HSE06 gives CoPd$_{2}$K$_{2}$S$_{4}$ [Fmmm, No. 69] a net spin moment of 0.11 μB per atom.
MACE-MPA-0 (machine-learned potential) predicts that the (110) surface of Ti3Al7 [C2/m] (3.7 Å film) has a surface formation energy of 1.70 J/m^2.
r2SCAN+D3(BJ) gives a Cl$_\text{i}^{0}$ center in InSbCl$_{6}$ [P312, No. 149] (24-atom cell, from the pure elements) an E$_{f}$ of 1.18 eV.
HSE06 gives an IrLa$_{2}$Ca(11$\bar{2}$0) slab [R$\bar{3}$m, No. 166] (8.3 Å film) a calculated VBM–CBM gap of 0.00 eV.
HISS predicts that a Sn$_{2}$SrRb$_{2}$Se$_{4}$(010) slab [C2/m, No. 12] (6.3 Å film) (remark: doubtful: it includes the strain energy of another functional's geometry) has a surface formation energy of 0.35 J/m^2.
HSE06 gives a Mo$_{3}$Ti$_{4}$(100) slab [C2/m, No. 12] (9.5 Å film) a WF of 3.69 eV.
r2SCAN+SOC predicts that WMoAl2N4 [P3m1] (remark: doubtful: it includes the strain energy of another functional's geometry) has a heat of formation of -0.84 eV per atom.
MS-PBEl gives Al$_{9}$Mo$_{3}$Ti$_{4}$ [P4/mmm, No. 123] a density of electronic states g(E) within roughly 0.4 eV on either side of the Fermi level of 0.615 states/eV per atom.
r2SCAN+rVV10+SOC gives an Al$_{4}$GaIr(010) slab [I4$_{1}$/amd, No. 141] (4.2 Å film) a density of electronic states g(E) within roughly 0.2 eV on either side of the Fermi level of 0.438 states/eV per atom.
SOGGA predicts that MoWTaP$_{3}$ [P$\bar{6}$m2, No. 187] has a density of electronic states g(E) within roughly 0.4 eV on either side of the Fermi level of 0.427 states/eV per atom.
r2SCAN+SOC predicts that a Pd$_{3}$Ca$_{2}$Sb(10$\bar{1}$0) slab [P6$_{3}$/mmc, No. 194] (4.8 Å film) has a density of electronic states g(E) within roughly 0.2 eV on either side of the Fermi level of 0.622 states/eV per atom.
SevenNet-l3i5 (machine-learned potential) predicts that the (101) surface of Co5BSi2 [I4/mcm] (9.6 Å film) has a surface formation energy of 1.82 J/m^2.
PBEsol gives Fe$_{6}$Nb$_{7}$ [R$\bar{3}$m, No. 166] a net spin moment of 0.46 μB per atom.
vdW-DF-cx predicts that a neutral Al-on-Cu antisite in Pt4Cu2Al9 [P-1] (30-atom cell) has a density of electronic states g(E) within roughly 0.4 eV on either side of the Fermi level of 0.224 states/eV per atom.
PBEsol gives FeTi$_{5}$N$_{6}$ [C2/m, No. 12] (remark: not the ground state) a bulk modulus B$_{0}$ of 286 GPa.
MGGAC predicts that a La$_\text{Nb}$ center in A15 AuNb$_{3}$ (16.7% La) has a density of electronic states g(E) within roughly 0.4 eV on either side of the Fermi level of 0.918 states/eV per atom.
TM predicts that CsLi3Nb4S12 [Im-3] (remark: doubtful: it includes the strain energy of another functional's geometry) has a heat of formation of -1.01 eV per atom.
HISS predicts that a CuScSe$_{2}$(11$\bar{2}$0) slab [P3m1, No. 156] (11.7 Å film) has an electron affinity χ of 3.45 eV.
PBEsol predicts that IrPtPd2Ge4 [Pm] has a bulk modulus B$_{0}$ of 167 GPa.
r²SCAN gives a Zn$_\text{Ir}^{0}$ center (next to 8 Ir and 4 Zn) in ZnCuIr$_{2}$ [P4mm, No. 99] (32-atom cell, from the pure elements) an E$_{f}$ of -0.04 eV.
r²SCAN gives ZrNiCuAl [F-43m] a V/N of 14.5 Å³/atom.
PBEsol predicts that a FeMo$_{2}$Ta$_{3}$(110) slab [P4/mmm, No. 123] (6.7 Å film) (remark: doubtful) has a largest on-site spin moment of 0.858 Bohr magnetons.
r2SCAN+D3(BJ) predicts that AgNb$_{2}$F$_{12}$ [P$\bar{1}$, No. 2] has a density of electronic states g(E) within roughly 0.4 eV on either side of the Fermi level of 0.195 states/eV per atom.
r2SCAN+SOC predicts that a Cl$_\text{S}$ center (site 2 of 6) in W$_{3}$NbS$_{6}$Te$_{2}$ [P3m1, No. 156] (1 in 18) (remark: doubtful: it includes the strain energy of another functional's geometry) has an energy of substitution of 0.63 eV.